a-Ga-Zn-O (cation ratio Ga:Zn = 1:5), O atom (neighbours Zn at 1.89 Å (which has 4 O), Zn at 1.91 Å (4 O), Zn at 1.92 Å (4 O)), melt-quench model no. 6, without defects, 1 eV smearing, energy calibration from the experimental ZnO peak position by LAK with a full core hole on r²SCAN geometries (remark: not checked against measurements; a learned potential made the glass) -> maximum cross-section σ_max of the 1st of 2 O K-edge absorption peaks 0.96 Mb, O K-edge absorption cross section at the 2nd of 2 peaks 0.51 Mb
Ni interstitial in a-GeSe, +2 charge state, Fermi level at the middle of the gap, averaged over supercells using the most stable site in each by r²SCAN+rVV10 on r²SCAN geometries (remark: not checked against measurements; a learned potential made the glass) -> solution energy with bulk nickel as the reference state 0.10 eV, solution energy referenced to the isolated Ni atom -4.75 eV
initially clean Al(111) with 7.3 Br atoms added per nm², recoil ejection of AlBr2 from the surface, 0.83 nm² cell, 0 K, one simulation of a 3.434 eV kick along the outward normal to the whole AlBr2 unit, which is anchored by 2 Al-Br bonds and whose Al sits 1.27 Å below the top atom by r²SCAN molecular dynamics -> AlBr3 exit angle relative to the normal as it clears the surface 11 deg, surface-parallel component of the AlBr3 translational energy at escape 0.00 eV, internal (rotational + vibrational) kinetic energy of the ejected AlBr3 as it comes clear 0.47 eV, substrate kinetic energy as AlBr3 escapes from the surface 1.20 eV, maximum atomic displacement in the slab as the AlBr3 clears the surface 1.30 Å
Hf(NH3)Br4* → Hf(HBr)(NH2)Br3* on Hf/N-terminated HfN(100) by harmonic transition-state theory on rev-vdW-DF2 (remark: this method missed its lab check on barriers) -> log₁₀ of the forward rate constant kf (s⁻¹) at 200 °C -2.6, log₁₀ of the forward rate constant kf (s⁻¹) at 300 °C 0.1, log₁₀ of the forward rate constant kf (s⁻¹) at 400 °C 2.0, log₁₀ of the backward rate constant kb (s⁻¹) at 300 °C 11.8
Al(CH3)2 on Al/Ni-terminated NiAl(110) with 1.2 iPr-dad nm⁻² preadsorbed, 1.64 nm² cell, iPr-dad: 1,4-diisopropyl-1,4-diazabutadiene by rev-vdW-DF2 (remark: this method missed its lab check on clean surfaces) -> formation energy relative to Al(s), CH4(g) and H2(g) 0.10 eV
amorphous In-Ga oxide (In:Ga = 1:2), Ga atom (bonded to 4 O at 1.81 to 1.84 Å), defect-free, quenched sample 8 by r2SCAN (remark: such values missed their lab check; a learned potential made the glass) -> gallium-71 quadrupolar coupling C_Q -10.1 MHz, EFG asymmetry parameter η 0.70
amorphous HfO2 with 6.7 OH per nm², then with OH replaced by Br at 6.7 per nm², recoil ejection of HfBr3 from the surface, single trajectory, E_recoil = 10.58 eV, HfBr3 with its bridging ligands kicked collectively along the outward normal, 2 Hf–O + 1 Br–Hf bonds to the surface, Hf depth 2.07 Å below the top atom, cell area 1.19 nm², 0 K, leaving fragment = kicked atoms + ligands still attached − any lost by r²SCAN molecular dynamics (remark: a learned potential made the glass) -> sphere-projected magnetic moment of the leaving fragment at 26.04 fs 0.00 μ_B, sphere-projected magnetic moment of the leaving fragment at 50.04 fs 0.00 μ_B, sphere-projected magnetic moment of the leaving fragment at 80.04 fs 0.00 μ_B, sphere-projected magnetic moment of the leaving fragment at 113.04 fs 0.00 μ_B, sphere-projected magnetic moment of the leaving fragment at 149.04 fs 0.00 μ_B, sphere-projected magnetic moment of the leaving fragment at 191.04 fs 0.00 μ_B
BN (F-43m), vacancy of N, net spin 0 μB at charge +1 and 1 μB at charge 0 by HSE06 (remark: such values missed their lab check) -> Franck–Condon relaxation energy in charge state +1 after a vertical transition from charge state 0 1.05 eV, Huang–Rhys factor in charge state +1, starting from the geometry of charge state 0 12, effective mode energy in charge state +1, one-dimensional +1/0 configuration coordinate 80 meV, Franck–Condon relaxation energy in charge state 0 after a vertical transition from charge state +1 0.72 eV, Huang–Rhys factor in charge state 0, starting from the geometry of charge state +1 9.3, effective mode energy in charge state 0, one-dimensional +1/0 configuration coordinate 68 meV
Ba-Mo co-doped m-ZrO2 (P21/c), 3.12 cat% Ba and 3.12 cat% Mo, σ = 0, single SQS configuration, Zr30BaMoO64 by r2SCAN (remark: not checked against measurements) -> smallest pseudocubic lattice constant 5.173 Å, intermediate pseudocubic lattice parameter 5.250 Å, longest pseudocubic lattice constant 5.322 Å
tantalum monocarbide (No. 225), pure shear stress on the (111) plane in the [11-2] direction by r2SCAN (remark: past the first instability in r2SCAN) -> interatomic distance of the most elongated Ta-C neighbor pair at 14% applied shear strain 2.310 Å, interatomic distance of the most elongated Ta-C neighbor pair at 17.5% applied shear strain 2.335 Å, interatomic distance of the most elongated Ta-C neighbor pair at 21% applied shear strain 2.362 Å, interatomic distance of the most elongated Ta-C neighbor pair at 24.5% applied shear strain 2.389 Å, interatomic distance of the most elongated Ta-C neighbor pair at 28% applied shear strain 2.418 Å, interatomic distance of the most elongated Ta-C neighbor pair at 31.5% applied shear strain 2.450 Å
gas-phase oxidative addition Rh(EtCp)(CO) + CH3OH → RhH(CH3O)(EtCp)(CO) by PBE0-D3(BJ)//ωB97X-D3(BJ) (remark: the same calculation in ωB97M-V missed its lab check on activation energies) -> ΔH‡(298 K) relative to separated reactants on the singlet surface 1.8 kJ mol⁻¹
reaction Ru(C6H6)(chd)* → Ru(chd)* + C6H6* on Al-terminated RuAl(100) precovered with 6.2 CH3 per nm², 1.61 nm² cell, chd: 1,3-cyclohexadiene by RPBE//rev-vdW-DF2 (remark: the clean surface's value is doubtful) -> change in transition-state energy from the clean surface, with both energies relative to the gas 1.55 eV
Mg substituting for Co at the coincidence interface of Si-terminated CoSi2(111) with Ta-terminated WC-type TaN(0001), one solute atom per 0.86 nm², matched at 7:12 surface cells, rotated by 10.9°, TaN strained by -2.2% and -2.2% by r2SCAN (remark: not checked against measurements; an idealized interface, with no sites tried inside the TaN; the conductor would break within itself first) -> free-surface segregation energy from its most stable form, off the lattice sites beside an empty Co site, in bulk CoSi2 (negative if bound) (solute on the TaN fracture surface) -2.72 eV
fluorinated α-phase Al2O3(0001) with 15.3 F per square nanometre, ligand transfer F* + B(CH3)3 → CH3* + BF(CH3)2, which hands CH3 to a top Al atom (originally bonded to 3 O and 3 F), A = 1.37 nm² per surface cell by RPBE//r²SCAN+rVV10 (remark: not checked against measurements; a surface atom is also pulled from its site) -> energy change from the separated reactants to the products as adsorbed, desorption not included 1.85 eV
NH2/NH-terminated β-Si3N4(0001) (6.0 NH2/nm², 6.0 NH/nm²), etch step (*N)2(*NH)SiCl + H2O(g) → (*N)2(*NH)Si(OH) + HCl(g) (H2O replacing Cl), 1.50 nm² slab model by r²SCAN+rVV10 (remark: not checked against measurements; a better way to the gas may need less) -> desorption energy of the gas-phase product 0.32 eV
MoCl5 on pristine cubic (bixbyite) In2O3(111), adsorbed without dissociation, 0.56/nm² by r²SCAN+rVV10 (remark: not checked against measurements; partly dissociated, with a bond stretched by over 18%; at best metastable, as a reacted form is lower in r2SCAN+rVV10; a bond of the surface opens) -> E_slab+ads − E_slab − E_ads,free -3.13 eV
a single Zn adatom at a B step (with a triangular microfacet) of Cu(111) by PBEsol (remark: the same calculation in r2SCAN+rVV10 missed its lab check on barriers) -> upper-terrace diffusion barrier (hopping) 0.053 eV, migration barrier along the step bottom, by hopping 0.303 eV, downhill hopping barrier across the step, from the upper edge 0.279 eV, excess energy of the hop-down transition state over the terrace-hop transition state 0.215 eV, activation energy for step descent via the exchange mechanism, starting at the upper edge 0.216 eV, Schwoebel barrier for exchange at the step edge (descent saddle less terrace saddle) 0.152 eV
bare (10-10)-oriented wurtzite ZnO surface, etch step CH2F2(g) → CH2F (on 1 O and 1 Zn) + F (on 1 Zn), with the surface's Zn-O formed, and Zn-O parted (CH2F2 breaking its C-F bond), 1.34 nm² slab model by RPBE//r²SCAN+rVV10 (remark: not checked against measurements) -> energy change on adsorption of the intact reactant (negative if bound) 0.03 eV, reaction energy from separated reactants to product -0.89 eV
HZO (No. 7), Sc on the Hf site, net magnetization 2 μB (q = +1), 1 μB (q = 0) by r2SCAN (remark: the same atoms are lower as another defect; one charge would lose its carrier to a band; the host also self-traps holes; from an extrapolated curve; such barriers missed their lab check, and real ones can be far lower) -> classical barrier for hole capture at charge state 0 (configuration-coordinate diagram) 0.24 eV, Marcus activation energy for hole capture by the defect in charge state 0 0.25 eV
V_O near the a-SiO2/β-Ga2O3(010) interface, distance to interface 1 = 4.3 Å, in a-SiO2, Si coordination number 2 by r2SCAN (remark: one site in one model; a metastable level in HSE06; a nearby site is lower; a lower state of another sort isn't counted; not converged with the cell's size; the same calculation in HSE06 missed its lab check) -> thermodynamic transition level ε(+2/+1) relative to the β-Ga2O3 VBM 2.26 eV
4H-silicon carbide, F–Al complex (F_i–Al_Si), at the h site of Si, total magnetic moment 1 μ_B for q = -1 and 0 μ_B for q = -2 by HSE06 (remark: one charge is never the lowest (negative U); the pair isn't bound at some charges; such values missed their lab check) -> effective mode energy in charge state -1, one-dimensional -1/-2 configuration coordinate 36 meV, Franck–Condon relaxation energy in charge state -2 after a vertical transition from charge state -1 1.11 eV, Huang–Rhys factor in charge state -2, starting from the geometry of charge state -1 18, effective mode energy in charge state -2, one-dimensional -1/-2 configuration coordinate 59 meV, full width at half maximum of the emission band at 0 K for electron capture at charge -1 0.58 eV
AlN(0001) with 3/4 ML of F (1 ML = one per top-layer Al atom), surface F atom (bonded to Al; 0.1 Å below the adsorbate-free surface's top heavy atom; one of 4 alike) beside intact adsorbed H2S, surface concentration Γ = 1.00 nm⁻² by r²SCAN+rVV10 (remark: the slab has an unscreened polarization field; a bond of the surface opens) -> bond distance R(F–Al) 1.67 Å
the gas-phase dissociative ionization e⁻ + P(NEt2)2(OH) → P(NEt2)2 + OH⁺ + 2 e⁻ by r²SCAN-D4//ωB97X-D3(BJ) (remark: not checked against measurements) -> thermochemical onset at 0 K 16.92 eV
monoclinic ZrO2 (P21/c), vanadium (V, which isn't a vacancy) on Zr's site, charge -2, spin 3/2, about C1 symmetry, nucleus: Zr with 7 O at 2.03 to 2.28 Å, 3.14 Å from the atom with the most spin by HSE06 (remark: hardly checked against measurements for such a metal; the isotropic part lacks core polarization) -> Zr-91 spin-dipolar hyperfine constant A_dip (A∥ = A_iso + 2A_dip) -0.17 MHz